Simulation summary

hafnium zirconate [#7], C_{O}-W_{Hf} complex, polar orthorhombic phase, Hf and Zr in alternate (001) planes, charge -1, spin 1/2, on the O site with 1 Hf and 2 Zr at a mean 2.11 Å, about C1 symmetry, nucleus: Zr with 7 O at 2.04 to 2.24 Å, 3.41 Å from the atom with the most spin
functional: r2SCAN on HSE06 geometries
remark: hardly checked against measurements for such a metal; the isotropic part lacks core polarization; in a test radical the isotropic part was over 25% off the all-electron value
⁹¹Zr anisotropic hyperfine coupling constant b (A∥ = a + 2b): 0.63 MHz

monoclinic ZrO2 [P21/c], Cl on O's site next to Y on Zr's site, charge +1, spin 1/2, on the O site with 3 Zr at a mean 2.09 Å, about C1 symmetry, nucleus: Zr with 6 O at 2.02 to 2.30 Å and 1 Cl at 2.47 Å, 2.3 Å from the atom with the most spin
functional: r2SCAN on HSE06 geometries
remark: this charge is never the stable one; the isotropic part lacks core polarization; in a test radical the isotropic part was over 25% off the all-electron value
⁹¹Zr anisotropic hyperfine coupling constant b (A∥ = a + 2b): -0.43 MHz

alpha-aluminium oxide, F_{O}-Zr_{Al} complex, charge +1, spin 1/2, about C1 symmetry, nucleus: Zr with 5 O at 1.99 to 2.16 Å and 1 F at 2.12 Å, part of the defect and with the most spin
functional: hybrid DFT (HSE06)
remark: hardly checked against measurements for such a metal; the orbital term is left out, and may be large; the isotropic part lacks core polarization
⁹¹Zr anisotropic hyperfine coupling constant b (A∥ = a + 2b): 25.5 MHz

C-type yttrium(III) oxide, Ge_{Y}-Zr_{Y} complex, charge +1, spin 1/2, on the Y site with 6 O at a mean 2.28 Å and the Y site with 6 O at a mean 2.28 Å, about C1 symmetry, nucleus: Zr with 6 O at 2.00 to 2.21 Å, part of the defect, 3.87 Å from the atom with the most spin
functional: DD-PBE0 on HSE06 geometries
remark: this charge is never the stable one; the isotropic part lacks core polarization
⁹¹Zr anisotropic hyperfine coupling constant b (A∥ = a + 2b): 0.21 MHz

wurtzite aluminium nitride [#186], Ti_{Al}-Zr_{Al} complex, charge 0, spin 1, about Cs symmetry, nucleus: Zr with 5 N at 2.03 to 2.70 Å, part of the defect, 2.81 Å from the atom with the most spin
functional: r2SCAN on HSE06 geometries
remark: hardly checked against measurements for such a metal; the ground state is unsure; the orbital term is left out, and may be large; the isotropic part lacks core polarization; in a test radical the isotropic part was over 25% off the all-electron value
⁹¹Zr anisotropic hyperfine coupling constant b (A∥ = a + 2b): -4.97 MHz